Tl4GeBr6 [P4/mnc, No. 128]
functional: r2SCAN+rVV10
average volume per atom: 31.1 A^3/atom